Calculated properties

Q: What does HSE06 on r²SCAN geometries give for an O atom (bonded to 2 Ga and 1 Zn; 2.29 Å from the defect) at interstitial H (charge -1; as a hydroxyl; nearest metals Zn at 2.5 Å, Ga at 2.7 Å, Ga at 2.8 Å, Zn at 2.8 Å and In at 2.9 Å) in amorphous InGaZnO4 (cooled at 3 K/ps) (remark: such values missed their lab check; a learned potential made the glass; metals trap two of the electrons, and in HSE06 such forms are almost never as stable as charge +1)?
A: The quadrupole coupling C_Q of ¹⁷O is 5.02 MHz.

Task: estimate the DFT-PBEsol result for polar orthorhombic ZrO2 (space group 29) with cation-site Sc at 6.25% and compensating O vacancies on 1.56% of the O sublattice ((001) film, +3% biaxial strain, Zr30Sc2O63 SQS cell, single domain, axis 1 = long axis, axis 3 ∥ P (fluorite reference)) (remark: not checked against measurements).
Answer: elastic constant C44 68 GPa, elastic constant C55 44 GPa and elastic constant C66 74 GPa

Q: What does scalar-relativistic r²SCAN give for a free pair of neutral niobium and platinum atoms (most stable electronic state found, E = 0 for the dissociated atoms) (remark: not checked against measurements)?
A: The interaction energy (0.8 Å apart) is 671.4 eV, the interaction energy (0.9 Å apart) is 399.6 eV and the interaction energy (1 Å apart) is 240.9 eV.

Q: What does transition-state theory on r²SCAN+rVV10 give for MoO2Cl2 adsorbed on a full inhibitor layer of acetic acid (bound by AcOH + OH* → C2H3O2* + H2O; 3.9 per nm²), less one molecule per cell, on amorphous Ta2O5 with 4.7 OH per nm² (1.27 nm² cell) (remark: not checked against measurements; one patch of a glass that a learned potential made; the slab has a lower form; with estimated vibrations)?
A: The Arrhenius activation energy of molecular desorption (400 °C) is 1.80 eV, the log10 of the prefactor of molecular desorption in s⁻¹ (400 °C) is 18.8, the log10 of the rate constant of molecular desorption in s⁻¹ (250 °C) is 1.4, the log10 of the rate constant of molecular desorption in s⁻¹ (400 °C) is 5.3 and the log10 of the rate constant of molecular desorption in s⁻¹ (550 °C) is 7.8.

Task: estimate the PBE0-D3(BJ) result for the gas-phase reaction Sn(tBu)(NMe2)3 → SnH(tBu)(NMe2)2 + MeN=CH2 (remark: not checked against measurements).
Answer: activation enthalpy at 298 K (one step) 225.1 kJ/mol and activation entropy at 298 K and 1 bar (one step) -10 J/(mol K)

Task: estimate the r²SCAN+rVV10 result for a gain peak (mostly the antisymmetric C-H stretch of CH3 bonded to N; the higher in wavenumber of 2 such) in the infrared difference spectrum (after less before, reacting groups only, field normal to the surface, 20 cm-1 line width) of the step O-H* + O-Hf(NEtMe)3* → (O)2Hf(NEtMe)2* + HNEtMe (earlier: Hf(NEtMe)4 binds at O-H and loses NEtMe as HNEtMe) on amorphous SiO2 with 4.1 OH/nm² (simulation cell of 1.5 nm²) (remark: such values missed their lab check in r2SCAN+rVV10; one small patch, and a learned potential made the glass; the product may have lower forms).
Answer: harmonic wavenumber 3033 cm-1

Task: estimate the r²SCAN+rVV10 result for SiH3(NMe2) adsorbed on Si(111), with one CH3 on each top Si atom (adsorbed without dissociation, 0.87/nm²).
Answer: net Bader charge on the adsorbate 0.00 e and vacuum level shift on adsorption -0.07 eV

Task: estimate the r²SCAN+rVV10 result for Ti-doped monoclinic HfO2 (P21/c) with 6.25% of cation sites substituted (epitaxially strained to the (111) plane of the polar phase at 0% biaxial strain, in its own lowest-energy orientation, single Hf30Ti2O64 SQS) (remark: not checked against measurements; the monoclinic phase is strongly distorted).
Answer: mean static permittivity (at fixed strain) 25.5, static permittivity normal to the film (at fixed strain, with its long axis at about 55° to the film's normal, its twofold axis at about 55° to the film's normal and the normal within its acute angle) 20.9, mean optical permittivity 4.66, lowest principal static permittivity (at fixed strain) 15.9, middle principal static permittivity (at fixed strain) 23.7 and highest principal static permittivity (at fixed strain) 36.9

Task: estimate the RPBE//rev-vdW-DF2 result for splitting of chemisorbed CH3CH2CH2CH3 into adsorbed CH3CH2CH2CH2 and a hydrogen adatom on Si-terminated WSi2(112) with the tetragonal structure.
Answer: energy of the transition state relative to the gas-phase reactant 1.76 eV

Task: estimate the PBE0-D3(BJ)//ωB97X-D3(BJ) result for the reactant complex of the gas-phase addition MoO2Cl2 + HCHO → Mo(HCOO)(OH)Cl2 (singlet) (remark: not checked against measurements).
Answer: enthalpy at 298 K relative to the separated reactants -28.9 kJ/mol

Q: What does scalar-relativistic r²SCAN give for a free pair of neutral rubidium and rhenium atoms (spin-polarized (unrestricted), lowest state found)?
A: The expectation value of S² (0.8 Å apart) is 0.00, the expectation value of S² (0.9 Å apart) is 0.00, the expectation value of S² (1 Å apart) is 2.01, the expectation value of S² (1.1 Å apart) is 2.01, the expectation value of S² (1.2 Å apart) is 2.01 and the expectation value of S² (1.3 Å apart) is 2.01.

Task: estimate the scalar-relativistic ωB97M-V result for a free pair of neutral selenium and gold atoms (lowest electronic state found, head-on collision, vs. center-of-mass energy) (remark: not checked against measurements).
Answer: distance of closest approach (at 1 eV) 1.853 Å, distance of closest approach (at 3 eV) 1.773 Å, distance of closest approach (at 10 eV) 1.616 Å, distance of closest approach (at 30 eV) 1.415 Å, distance of closest approach (at 100 eV) 1.165 Å and distance of closest approach (at 300 eV) 0.935 Å

Q: What does r²SCAN + T-matrix and Boltzmann transport give for a Cu interstitial (Cu(i)) in GaAs (charge +1, defect conc. 1E20 cm-3, w/o free-carrier scattering) (remark: this method missed its lab check on dopants that give free carriers; the defect's scattering is probably a little low; rough, as an atom is too loosely held to be harmonic)?
A: The lattice thermal conductivity at 300 K (free paths limited by boundaries to 20 nm) is 5.77 W/(m K), the lattice thermal conductivity at 300 K (free paths limited by boundaries to 100 nm) is 11.4 W/(m K) and the lattice thermal conductivity at 300 K (free paths limited by boundaries to 1000 nm) is 19.4 W/(m K).

Task: estimate the r²SCAN+rVV10 result for HF-exposed hydroxylated m-HfO2(001) (starting surface 7.6 bridging OH/nm², HF uptake 0.9 per nm²) (cell area 1.05 nm²) (remark: from a provisional projection).
Answer: mean ICOHP of the intact back bonds to O before the modification (surface Hf bonded to 1 F of the added atoms) -5.05 eV and mean ICOHP of the intact back bonds to O after the modification (surface Hf bonded to 1 F of the added atoms) -4.33 eV

Q: What does B2GP-PLYP-D3(BJ)//ωB97X-D3(BJ) give for dissociative ionization of gaseous V(NH2)2 by electron impact to give V(NH2) + NH2⁺ + 2 e⁻ (remark: not checked against measurements)?
A: The thermochemical threshold energy at 0 K is 14.85 eV.

Q: What does optB88-vdW//rev-vdW-DF2 give for the reaction Me-amd* → CH3NC(CH3)NCH2* + H* on Ni-terminated δ-Ni2Si(100) (axes b < a < c) (Me-amd: N,N'-dimethylacetamidinate) (remark: not checked against measurements)?
A: The reaction energy (each species adsorbed separately) is 0.27 eV.

Q: What does scalar-relativistic ωB97M-V give for a free pair of neutral chromium and cobalt atoms (most stable electronic state found, E = 0 for the dissociated atoms) (remark: not checked against measurements)?
A: The interaction energy (0.2 Å apart) is 11785.6 eV, the interaction energy (0.25 Å apart) is 7142.0 eV, the interaction energy (0.3 Å apart) is 4580.7 eV, the interaction energy (0.35 Å apart) is 3102.5 eV, the interaction energy (0.4 Å apart) is 2199.0 eV and the interaction energy (0.45 Å apart) is 1570.7 eV.

Task: estimate the r²SCAN+rVV10 result for an antiparallel bilayer of SnS2 on GaSe sliding from AbbA BaC to AbbA CbA stacking (stacking sequence read from the bottom up, capital letters denote anions, lattice-matched by strain) (remark: not checked against measurements).
Answer: sliding barrier (out of AbbA BaC stacking) 15.75 meV per unit cell, sliding barrier per area (out of AbbA BaC stacking) 1.326 meV/Å² and sliding barrier (out of AbbA CbA stacking) 14.59 meV per unit cell

Q: What does DFT-r2SCAN give for an O atom (bonded to 1 In and 3 Zn; to 2 In and 3 Zn without the defect; 2.69 Å from the defect) at interstitial H (charge -1; as H on metal; nearest metals Zn at 1.5 Å, In at 2.2 Å, Zn at 2.5 Å, In at 2.6 Å and Zn at 2.8 Å) in amorphous In-Zn-O with In:Zn = 1:2 (remark: not checked against measurements; a learned potential made the glass; usually not the lowest form at this charge; includes a lasting rearrangement of the glass; without the cell's charged background, about 0.2 eV higher per unit of positive charge; with the core hole its sign may differ)?
A: The initial-state O 1s binding-energy shift (relative to its element's mean in the defect-free film) is 0.34 eV and the initial-state O 1s binding-energy shift (relative to the same atom without the defect) is -0.30 eV.

Task: estimate the r²SCAN+rVV10 result for Sc-substituted wurtzite AlN (25% of all cation sites) with substitution limited to every second c-plane cation layer (free of stress, Al36Sc12N48 per cell, coherent 180° polarization switching through the hexagonal layered form).
Answer: spontaneous polarization (half the charge switched along c) 119.7 μC/cm², mean travel of the anions relative to the cations 1.138 Å and effective charge of an anion over its travel -2.96 e

Q: What does ωB97M-V/SMD//B3LYP-D4 with no outer waters give for the aqueous conversion of [In(C2H3N3)(H2O)5]³⁺ (octahedral, singlet, ligand bound by 1 ring N, protonated at ring N) to [In(C2H3N3)(H2O)6]³⁺ (pentagonal bipyramidal, singlet, ligand bound by 1 ring N, protonated at ring N) (balanced by liquid water; ligand, in any protonation state: 1,2,3-triazole) (remark: not checked against measurements)?
A: The standard Gibbs energy change at 25 °C is 17.2 kJ/mol.

Task: estimate the PBEsol + Boltzmann transport with a constant relaxation time result for KZrS2 [R-3m] (DFT-r2SCAN optimised crystal structure) (remark: the same calculation in r2SCAN missed its lab check on Hall coefficients for a constant mean free path; the lattice has imaginary phonons at 295 K in one or more functionals; so anisotropic that a polycrystal's value can lie far from the mean).
Answer: ordinary weak-field Hall coefficient at 295 K (negative if electron-like) (field along a) -3.90 ×10⁻¹⁰ m³/C, ordinary weak-field Hall coefficient at 295 K (negative if electron-like) (field along c) -2.92 ×10⁻¹⁰ m³/C and ordinary weak-field Hall coefficient at 295 K (negative if electron-like) (averaged over directions) -3.57 ×10⁻¹⁰ m³/C

Task: estimate the ωB97M-V//ωB97X-D3(BJ) result for the gas-phase dissociation SiH2(nPr)⁻ → SiH2 + nPr⁻ (remark: not checked against measurements).
Answer: dissociation energy at 0 K 3.86 eV

Task: estimate the ωB97M-V/SMD//B3LYP-D4 result for Si–N bond cleavage by HF together with H3O⁺ in the silicon nitride cluster model Si(NH2)3-NHSiH3 in aqueous solution (extra explicit H2O: 3, etchant: 1 mol/L, preassociated, mechanism: associative) (remark: this method missed its lab check; probably overstates the barrier, as another protonated group would leave first; another path, with a much lower barrier, may be taken instead; ωB97M-V's Si-N barriers are far below those from measured etch rates).
Answer: gas-phase electronic part of the Gibbs energy barrier at 25 °C 30.7 kJ/mol, continuum solvation part of the Gibbs energy barrier at 25 °C 28.7 kJ/mol, zero-point part of the Gibbs energy barrier at 25 °C -5.6 kJ/mol, thermal enthalpy part of the Gibbs energy barrier at 25 °C -1.8 kJ/mol and entropic (-TΔS) part of the Gibbs energy barrier at 25 °C 3.9 kJ/mol